formula & space group & functional & result \\
\hline
tetragonal ZnSr$_2$SbO$_6$ & I4/m, no. 87 & r²SCAN & mean imaginary dielectric constant ε₂ due to interband transitions at wavelengths of 800 to 2500 nm 4.0 \\
P2TeSe6 & R3 & HSE06 & computed smallest valence-to-conduction band separation at the same k-point 2.01 eV; computed band gap with SOC 1.58 eV; computed minimum direct band gap with spin-orbit coupling 1.75 eV \\